formula; space group; system; theory; remark; mean phonon relaxation rate due to defect scattering at 2 THz [ns⁻¹]; mean phonon relaxation rate due to defect scattering at 3 THz [ns⁻¹]; mean phonon relaxation rate due to defect scattering at 4 THz [ns⁻¹]; mean phonon relaxation rate due to defect scattering at 6 THz [ns⁻¹]; mean phonon relaxation rate due to defect scattering at 8 THz [ns⁻¹]; mean phonon relaxation rate due to defect scattering at 12 THz [ns⁻¹]
3C-SiC; F-43m; Ru on Si's site, neutral, 1e20 defects/cm³; r2SCAN + T-matrix and Boltzmann transport; this method missed its lab check; 0.73; 8.4; 230; 87; 66; 73